Simulation summary

The reaction C(CH3)3* → H* + CH2C(CH3)2(g) (β-hydride elimination; the group's β H atom goes to a surface Ge atom that is two bonds from its site) at the two atoms of one dimer (Ge-C(CH3)3 and Ge-H) on clean Ge(001)-(2×1) apart from the reaction site (A = 2.56 nm² per surface cell) was studied in RPBE//r2SCAN+rVV10 (remark: not checked against measurements), where its reaction energy ΔEr to the isolated products equals 0.91 eV, its reaction energy, final state = products on the surface before desorption equals 0.86 eV and its E_des of the gaseous product equals 0.05 eV.
gaseous WH4 (name: tungsten tetrahydride) was studied in B2GP-PLYP-D3(BJ)//ωB97X-D3(BJ) (remark: the singlet is spin-contaminated, so the true gap is probably about twice this), where its ΔE(triplet → singlet) excluding zero-point energy equals 0.42 eV.
gaseous SbMe (name: methylantimony) was studied in CCSD(T)//ωB97X-D3(BJ) (remark: not checked against measurements), where its vertical IP equals 8.01 eV, its adiabatic ionisation energy equals 7.96 eV, its EA_vert equals 0.92 eV, its adiabatic EA equals 1.00 eV and its anion vertical electron detachment energy (VEDE) equals 0.96 eV.
Within PBE0-D3(BJ)//ωB97X-D3(BJ), the gas-phase dissociative electron attachment e⁻ + PH2(NMe2) → PH(NMe2) + H⁻ (remark: not checked against measurements) is found to have a thermochemical threshold at 0 K of 2.40 eV.
polar orthorhombic (Pca21) Hf0.5Zr0.5O2 with La on 12.5% of the cation sites, Ce on 6.25% of the cation sites and compensating vacancies on 3.12% of the O sites (stress-free, one quasi-random Hf13Zr13La4Ce2O62 cell, single domain, axis 1 the long one and 3 along the polarization as counted from fluorite) was studied in r2SCAN+rVV10 (remark: not checked against measurements; the polar phase is strongly distorted), where its C11 equals 332 GPa, its C22 equals 371 GPa, its C33 equals 367 GPa, its C23 equals 137 GPa, its C13 equals 117 GPa and its C12 equals 131 GPa.
silicon-doped HfO₂ in the polar Pca2_1 phase, Si on 6.25% of cation sites (Hf₃₀Si₂O₆₄ SQS (one configuration), (001) film strained biaxially by -1%, collective polarization reversal, anions crossing the cation planes, Pbcm-mediated) was studied in r2SCAN+rVV10 (remark: not checked against measurements), where its energy barrier for polarization reversal equals 184.4 meV per formula unit, its relative energy of the reversed state (initial state = 0, dopants not redistributed) equals -1.0 meV per formula unit and its Ps along c (ΔP/2) equals 79.2 μC cm⁻².
CHOH(a) → COH(a) + H(a) on the Si-terminated (101̄2) face of NbSi₂ was studied in rev-vdW-DF2 (remark: not checked against measurements; the surface itself rearranges), where its energy change of the surface reaction, each species adsorbed on its own equals -0.02 eV.
Within CCSD(T)//ωB97X-D3(BJ), gaseous CuF2 (name: copper difluoride) (remark: not checked against measurements) is found to have an EA_vert of 3.39 eV, an adiabatic EA of 3.42 eV and an anion vertical electron detachment energy (VEDE) of 3.68 eV.
zb-AlN:Zn,Mo with Zn on 6.25% and Mo on 2.08% of cation sites (zero pressure, one Al₄₄Zn₃MoN₄₈ SQS) was studied in DFT-r2SCAN (remark: not checked against measurements), where its relative energy (wurtzite phase = 0) equals 29.1 meV per formula unit.
the substitutionally Sb-doped Σ5 (310)[001] symmetric tilt GB in fcc Cu (0.20 nm² of boundary per Sb atom, tensile test along the boundary normal at T = 0 K, in-plane lattice constants held fixed, 40-site bicrystal, shortest in-plane dimension 3.6 Å, boundary separation 12 Å, zero strain at the length of the solute-free bicrystal) was studied in DFT-r2SCAN (remark: not fully relaxed), where its maximum void radius under 18% tensile strain, atomic radii not subtracted equals 2.5 Å and its largest lateral slip between neighbouring atoms (at 18% strain) equals 0.4 Å.
the S–Se pair (neutral atoms, isolated) (lowest electronic state found, relative to the separated-atom limit) was studied in scalar-relativistic PBE0 (remark: not checked against measurements), where its interaction potential at an internuclear distance of 1.1 Å equals 61.98 eV, its interaction potential at an internuclear distance of 1.2 Å equals 38.64 eV, its interaction potential at an internuclear distance of 1.3 Å equals 22.76 eV, its interaction potential at an internuclear distance of 1.4 Å equals 12.21 eV, its interaction potential at an internuclear distance of 1.5 Å equals 5.367 eV and its interaction potential at an internuclear distance of 1.6 Å equals 1.046 eV.
gaseous Ir(acac)2⁺ (triplet, cation of: bis(acetylacetonato)iridium) was studied in B2GP-PLYP-D3(BJ)//ωB97X-D3(BJ) (remark: the singlet is spin-contaminated, so the true gap is probably about twice this), where its ΔE(triplet → singlet) excluding zero-point energy equals 0.20 eV.
Within scalar-relativistic r2SCAN, the Mn–La pair (neutral atoms, isolated) (lowest electronic state found, relative to the separated-atom limit) (remark: not checked against measurements; r2SCAN's free La atom has a configuration that isn't the lowest in CCSD(T)) is found to have an interaction potential at an internuclear distance of 1 Å of 136.2 eV, an interaction potential at an internuclear distance of 1.1 Å of 81.78 eV, an interaction potential at an internuclear distance of 1.2 Å of 49.16 eV, an interaction potential at an internuclear distance of 1.3 Å of 29.16 eV, an interaction potential at an internuclear distance of 1.4 Å of 16.75 eV and an interaction potential at an internuclear distance of 1.5 Å of 9.099 eV.
Within optB86b-vdW on r2SCAN geometries, a Mn_Zr center in ZrN (Fm3̄m) (remark: not checked against measurements) is found to have a heat of solution of manganese (references: bulk Mn and bulk Zr) of 3.42 eV.
the reaction Ru(tmm)(CO)3* + O* → Ru(tmm)(CO)2* + CO2* on Ru(0001) (tmm: trimethylenemethane) was studied in optB88-vdW//rev-vdW-DF2 (remark: this method puts whole depositions too far uphill), where its energy change of the surface reaction, each species adsorbed on its own equals 0.60 eV.
Within DFT-r2SCAN, a Ga atom (bonded to 4 O; 3.07 Å from the defect) at an O vacancy holding one H (charge +1; as H on metal; the missing O was bonded to 1 In, 1 Ga and 1 Zn; nearest metals Zn at 2.0 Å, Ga at 2.0 Å, In at 2.5 Å, Ga at 2.7 Å and Ga at 3.1 Å) in amorphous InGaZnO₄ (a-InGaZnO₄) (remark: such values missed their lab check; a learned potential made the glass) is found to have a ⁷¹Ga C_Q of 18.6 MHz and an electric field gradient asymmetry parameter of 0.36.
the gas-phase dissociation Ta(SiCl3)Cl4⁺ (rearranged) → TaCl4⁺ + SiCl3 was studied in ωB97M-V//ωB97X-D3(BJ) (remark: not checked against measurements), where its D(0 K) equals 1.05 eV.
the splitting of adsorbed SiCl into chlorine and silicon adatoms on the PtSi(011) face terminated by its silicon layer (axes chosen so that b < a < c) was studied in harmonic transition-state theory on rev-vdW-DF2 (remark: this method missed its lab check on barriers), where its log10 of the forward rate constant in s⁻¹ at 200 °C equals 8.9, its log10 of the forward rate constant in s⁻¹ at 300 °C equals 9.5, its log10 of the forward rate constant in s⁻¹ at 400 °C equals 10.0 and its log₁₀(k_−1/s⁻¹), reverse step, per site with θ = 1 for each reacting adsorbate, T = 300 °C equals 7.1.
Ta at the coincidence interface of Ru(0001) with Ti(0001) (one solute atom per 1.01 nm², matched at 16:13 surface cells, rotated by 13.9°, Ti strained by 2.2% and 2.2%) was studied in DFT-r2SCAN (remark: not checked against measurements; an idealized interface, with no sites tried inside the Ti; the conductor would break within itself first), where its FS segregation energy on the Ti side of the fracture (reference: substitutional solute in bulk Ru, negative = bound) equals 2.95 eV.
the elementary step CCHCH₂CCCH₂CHC* + * → CCHCH₂CCCHCHC* + H* on Ir(211) was studied in harmonic transition-state theory on r2SCAN+rVV10//rev-vdW-DF2 (remark: the same calculation in rev-vdW-DF2 missed its lab check on barriers), where its log10 of the forward rate constant in s⁻¹ at 200 °C equals 7.8, its log10 of the forward rate constant in s⁻¹ at 300 °C equals 8.8, its log10 of the forward rate constant in s⁻¹ at 400 °C equals 9.5 and its log₁₀(k_−1/s⁻¹), reverse step, per site with θ = 1 for each reacting adsorbate, T = 300 °C equals 0.3.
An O atom (bonded to Mo; one of 2 alike) of intact adsorbed MoO2Cl2 on Si(100)(2×1) with 0.5 ML OH and 0.5 ML H paired on each dimer, with OH confined to one side of the row (adsorption density 0.85 nm⁻²) was studied in r2SCAN ΔSCF on r2SCAN+rVV10 geometries (remark: not checked against measurements; at best metastable, as a reacted form is lower; less sure, as electrons probably drifted into a level that the hole pulls down), where its EB(O 1s) − EB(O 1s, O bonded to Mo in MoO₂Cl₂ gas) equals -3.21 eV and its core-hole screening part of the O 1s CLS relative to O bonded to Mo in an isolated MoO₂Cl₂ molecule equals -2.59 eV.
Within RPBE//r2SCAN+rVV10, the etch step *Al + *OH + HF(g) + NH3(g) → *Al-F + H2O(g) + NH3(g) (HF turning OH into H2O, with NH3 as the proton's relay) on AlN(0001), with OH on three in four of the top Al atoms and H2O on the rest (1.00 nm² cell) (remark: not checked against measurements; other bonds change too; the polar slab has an unscreened field; the surface is metastable, as it has a lower form) is found to have a net energy change from isolated reactants to isolated products of -0.37 eV and an energy of reaction from infinitely separated reactants to surface-bound products prior to desorption of -0.42 eV.
Within r2SCAN+rVV10, the reaction BH3(g) → BH2* + H* (dissociative adsorption) at the two atoms of one dimer (bare Si and bare Si) on (2×1) structure of the clean Si₀.₂₅Ge₀.₇₅(001) surface (A = 2.51 nm² per surface cell) (remark: one random arrangement of the alloy) is found to have a TS distance between the B and Si atoms that become bonded of 1.96 Å, a TS distance between the H and Si atoms that become bonded of 1.52 Å, a d(B–H) at the TS (bond cleaved) of 1.97 Å and a lower-bound estimate of the transition structure's imaginary frequency of 255 cm⁻¹.
Within HSE06 + Boltzmann transport with a constant mean free path, PdNa₂H₂ (I4/mmm) (r2SCAN lattice parameters and atomic positions) (remark: the same calculation in r2SCAN missed its lab check; so anisotropic that a polycrystal's value can lie far from the mean) is found to have a nH(295 K) from the magnitude of the mean Hall coefficient of 0.0447 ×10²² cm⁻³ and a Hall mobility μH at 295 K per nanometer of mean free path of 13.1 cm²/(V s).